DFT results

## indium gallium oxide (amorphous, 3 In per 1 Ga), O atom (bonded to 3 Ga at 1.85 to 2.14 Å), defect-free, melt-quenched sample 4
HSE06 on r2SCAN geometries results
remark: such values missed their lab check; a learned potential made the glass
electric quadrupole coupling constant C_Q of the O-17 nucleus: 4.14 MHz

## Ta(CH3CH(CH2)CH3)(CH3)3Cl on Al-terminated Al3Ta(110)
rev-vdW-DF2 results
remark: this method missed its lab check; some starts fell apart, so it may be short-lived
formation energy ΔEf with respect to solid tantalum and gaseous CH4, HCl and H2: 3.33 eV